{"formula": "CaAg₂GeF₈", "sg": "#65", "case": "neutral Ge interstitial (Geᵢ), 24-atom cell", "xc": "GW (G0W0@r²SCAN)", "calculated gap between filled and empty levels [eV]": 2.472}
{"formula": "Cs₂RbAlCl₆", "sg": "#225", "case": "neutral Cl interstitial (Clᵢ), 30-atom cell", "xc": "DD-r²SCANH", "calculated gap between filled and empty levels [eV]": 4.364, "net spin moment of the cell [μB]": 1, "largest spin moment on one atom [μB]": 0.656}
{"formula": "In₅GaP₄Sb₂", "sg": "#156", "case": "neutral In vacancy defect (Vac_In) (site 3 of 5), 36-atom cell", "xc": "mBEEF", "calculated gap between filled and empty levels [eV]": 0.000}
{"formula": "niobium monoarsenide", "sg": "#109", "case": "Cd dopant on an As site (Cd_As), 1 in 18", "xc": "r2SCAN meta-GGA", "calculated gap between filled and empty levels [eV]": 0.000}
{"formula": "Na₂AgTlF₆", "sg": "#146", "case": "Sn dopant on a Tl site (Sn_Tl), 1 in 4", "xc": "HSE06 hybrid DFT", "calculated gap between filled and empty levels [eV]": 0.000}
{"formula": "stannite Cu₂HgSnSe₄", "sg": "#121", "case": "Nb dopant on a Sn site (Nb_Sn), 1 in 4", "xc": "HSE06 hybrid DFT", "remark": "doubtful: the moment doesn't fit the electron count, so bands are partly filled on this k-mesh", "calculated gap between filled and empty levels [eV]": 0.000, "net spin moment of the cell [μB]": 0.750, "largest spin moment on one atom [μB]": 0.523}
{"formula": "ordered Sn₀.₅Ge₀.₅Se₀.₅Te₀.₅", "sg": "#156", "case": "neutral Ge interstitial (Geᵢ), 48-atom cell", "xc": "HISS", "calculated gap between filled and empty levels [eV]": 0.000}
{"formula": "MgCdZnSe₃", "sg": "#44", "case": "neutral H in an interstitial position (Hᵢ), 30-atom cell", "xc": "HSE06 hybrid DFT", "calculated gap between filled and empty levels [eV]": 1.321, "net spin moment of the cell [μB]": 1, "largest spin moment on one atom [μB]": 0.464}
{"formula": "fergusonite YNbO4", "sg": "C2/c", "case": "V substituting for Y, 1 in 8", "xc": "BLYP", "calculated gap between filled and empty levels [eV]": 0.610}
{"formula": "ordered In₀.₈Ga₀.₂As₀.₆Sb₀.₄", "sg": "#8", "case": "neutral Sb vacancy defect (Vac_Sb) (next to 1 Ga and 3 In), 30-atom cell", "xc": "HSEsol", "remark": "doubtful: the moment doesn't fit the electron count, so bands are partly filled on this k-mesh", "calculated gap between filled and empty levels [eV]": 0.000, "net spin moment of the cell [μB]": 0.500, "largest spin moment on one atom [μB]": 0.075}
{"formula": "HfSn₃S₇Se", "sg": "#8", "case": "As dopant on a S site (As_S) (site 5 of 7), 1 in 14", "xc": "rVV10", "remark": "doubtful: it relaxed to a cell whose proportions differ from the given one's by over 8%", "calculated gap between filled and empty levels [eV]": 0.000}
{"formula": "Cu2NiSnO4", "sg": "P2/m", "case": "Co substituting for Cu (site 2 of 2), 12.5% Co", "xc": "DFT (PBEsol)", "calculated gap between filled and empty levels [eV]": 0.081}
{"formula": "ordered AgGe₀.₅Si₀.₅Te₂", "sg": "#42", "case": "Ga dopant on a Ge site (Ga_Ge), 1 in 4", "xc": "HSE06 hybrid DFT", "calculated gap between filled and empty levels [eV]": 0.000}
{"formula": "monoclinic barium bismuth oxide", "sg": "#12", "case": "Y dopant on a Ba site (Y_Ba), 1 in 6", "xc": "HSE06 hybrid DFT", "calculated gap between filled and empty levels [eV]": 0.000}
{"formula": "FeAl3", "sg": "P42/mnm", "case": "Os substituting for Fe, 1 in 8", "xc": "mBEEF", "calculated gap between filled and empty levels [eV]": 0.173}
{"formula": "ordered Cd₀.₂₅Hg₀.₅Zn₀.₂₅Te", "sg": "#160", "xc": "r2SCAN meta-GGA", "calculated gap between filled and empty levels [eV]": 0.155}
{"formula": "β-Zn2V2O7", "sg": "C2/m", "case": "Co substituting for V, 16.7% Co", "xc": "HSE06 hybrid DFT", "calculated gap between filled and empty levels [eV]": 1.153, "net spin moment of the cell [μB]": 4, "largest spin moment on one atom [μB]": 2.728}
{"formula": "BaFeS₂O₈", "sg": "#147", "xc": "HSE06 hybrid DFT", "calculated gap between filled and empty levels [eV]": 3.895, "largest spin moment on one atom [μB]": 3.647}
{"formula": "InGa₂As₃", "sg": "#25", "case": "C dopant on an As site (C_As) (site 3 of 4), 8.33% C", "xc": "DFT-LDA", "calculated gap between filled and empty levels [eV]": 0.000}
{"formula": "MgHg6Te7", "sg": "Cm", "case": "Se substituting for Te (site 7 of 7), 1 in 21", "xc": "DFT (PBEsol)", "calculated gap between filled and empty levels [eV]": 0.000}
{"formula": "barium silicide", "sg": "#212", "case": "Se dopant on a Si site (Se_Si), 1 in 32", "xc": "r2SCAN meta-GGA", "calculated gap between filled and empty levels [eV]": 0.139}
{"formula": "ordered PbS₀.₅Se₀.₂₅Te₀.₂₅", "sg": "#166", "case": "Ga dopant on a Pb site (Ga_Pb) (next to 3 S and 3 Se), 1 in 16", "xc": "DFT (PBEsol)", "calculated gap between filled and empty levels [eV]": 0.000}
{"formula": "TlGeVCl₆", "sg": "#149", "case": "neutral H in an interstitial position (Hᵢ), 27-atom cell", "xc": "LC-ωPBE", "calculated gap between filled and empty levels [eV]": 5.768, "net spin moment of the cell [μB]": 7, "largest spin moment on one atom [μB]": 2.565}
{"formula": "Y₂ZrO₅", "sg": "#15", "case": "N dopant on an O site (N_O) (site 3 of 3), 1 in 20", "xc": "B1WC", "calculated gap between filled and empty levels [eV]": 2.504, "net spin moment of the cell [μB]": 1, "largest spin moment on one atom [μB]": 0.542}
{"formula": "ZrBr2I2", "sg": "P-1", "case": "Ta substituting for Zr, 1 in 6", "xc": "DD-r²SCANH", "calculated gap between filled and empty levels [eV]": 2.409, "net spin moment of the cell [μB]": 1, "largest spin moment on one atom [μB]": 0.744}
{"formula": "ZrSnS₂Te₂", "sg": "#8", "xc": "TASK", "calculated gap between filled and empty levels [eV]": 0.000}
{"formula": "ordered Mg₀.₂₅Zn₀.₇₅S₀.₅Te₀.₅", "sg": "#156", "xc": "DFT-LDA", "calculated gap between filled and empty levels [eV]": 0.068}
{"formula": "Ga3Al3AsSb5", "sg": "Pm", "case": "Sn substituting for Ga (site 1 of 3), 1 in 6", "xc": "DFT-LDA", "calculated gap between filled and empty levels [eV]": 0.000}
{"formula": "In₅NP₄", "sg": "#8", "case": "neutral P vacancy defect (Vac_P) (site 3 of 4), 30-atom cell", "xc": "DFT (PBEsol)", "remark": "doubtful: the moment doesn't fit the electron count, so bands are partly filled on this k-mesh", "calculated gap between filled and empty levels [eV]": 0.000}
{"formula": "ordered HfS₀.₂₅Se₁.₇₅", "sg": "#6", "case": "Nb dopant on a Hf site (Nb_Hf) (site 3 of 4), 1 in 8", "xc": "HISS", "calculated gap between filled and empty levels [eV]": 0.000}
{"formula": "CdSbP", "sg": "#5", "xc": "DFT-LDA", "calculated gap between filled and empty levels [eV]": 0.129}
{"formula": "ordered In₀.₅Ga₀.₅As₀.₆₂₅Sb₀.₃₇₅", "sg": "#38", "xc": "vdW-DF3-opt1", "calculated gap between filled and empty levels [eV]": 0.000}